Calculated properties

| formula | case | theory | remark | base-10 logarithm of the reaction probability per incident gas molecule at 300 °C, if not blocked by the layer |
|---|---|---|---|---|
| reaction Mo((CH3)3CN)2(N(CH3)2)2* → Mo(CH3C(CH2)(CH3)N)((CH3)3CN)(N(CH3)2)2* + H* on Mo(110) precovered with 1.1 (CH3)3CN per nm² | periodic surface cell of 1.75 square nanometres | harmonic transition-state theory on r2SCAN+rVV10//rev-vdW-DF2 | the same calculation in rev-vdW-DF2 missed its lab check on clean surfaces' barriers; may be too fast, as any rise to the separated fragments isn't counted | 0.0 |
| loss of one O atom from adsorbed RuO2 to the Ru(0001) surface, leaving RuO* and O*, at an iodine precoverage of 5.9 atoms per nm² | periodic surface cell of 1.02 square nanometres | harmonic transition-state theory on rev-vdW-DF2 | this method missed its lab check on clean surfaces' barriers; the barrier may be too high, as the path starts above the reactants' lowest state; any barrier to entering the layer is left out | 0.0 |
| N2H4(ads) → 2 NH2(ads) on Rh(111) with 4.0 preadsorbed Cl atoms per nm² | periodic surface cell of 1.01 square nanometres | harmonic transition-state theory on optB88-vdW//rev-vdW-DF2 | the same calculation in rev-vdW-DF2 missed its lab check on clean surfaces' barriers; any barrier to entering the layer is left out | 0.0 |